Simulation summary

We ran DFT (r2SCAN) on the HfNb<sub>2</sub>Mo (112) surface (Immm, no. 71) and found that its surface energy per unit area is 2.23 J/m^2.
We ran DFT (r2SCAN) on MnSc<sub>2</sub>O<sub>4</sub> (Fd-3m, no. 227) and found that its computed minimum direct band gap is 2.75 eV.
When CdSc<sub>2</sub>O<sub>4</sub> (Fd-3m, no. 227) is calculated with AFQMC on cohesion (against r2SCAN), the auxiliary-field quantum Monte Carlo correction to the cohesive energy is -0.03 eV atom⁻¹.
We ran DFT (r2SCAN) on the Fe<sub>4</sub>Ni<sub>5</sub> (109) surface (I4/mmm, no. 139) and found that its surface energy per unit area is 2.32 J/m^2.
We ran r2SCAN+DMFT at 600 K with J = 0.31 eV on bilayer calcium ruthenate (Cmc2<sub>1</sub>, no. 36) (j: 0.31, double counting: following, bands: r2scan, kelvin: 600) and found that its magnetic-ion PDOS normalized to the total DOS at the poorer DMFT gap edge (0 when the gap is absent or determined by a wide band) is 0.00 %.
We ran the RPA on formation and cohesion (on r2SCAN's orbitals) on SrPdSn<sub>3</sub> (I4mm, no. 107) (remark: from white Sn) and found that its E<sub>f</sub> (RPA) is -0.632 eV atom⁻¹.
When CaMgTe<sub>2</sub> (R-3m, no. 166) is calculated with r2SCANh, the net spin moment is 0.00 Bohr magnetons per atom.
When Ba<sub>4</sub>FeNbO<sub>8</sub> (P2<sub>1</sub>/c, no. 14) is calculated with r2SCAN+U, the atomic volume is 16.9 Å³ per atom.
When the (100) surface of Ta6AlSb (Pm-3) is calculated with DFT (PBEsol), the WF is 4.24 eV.
We ran DFT (r2SCAN) on the TaMn<sub>2</sub>Pt<sub>9</sub> (113) surface (P4/mmm, no. 123) and found that its WF is 5.20 eV.
We ran r2SCAN+U on mercuric molybdate (C2/c, no. 15) and found that its bulk modulus B is 72 GPa.
When KCaCuMg2V3O12 (C2/c) is calculated with r2SCAN+U, the computed electronic band gap is 1.81 eV.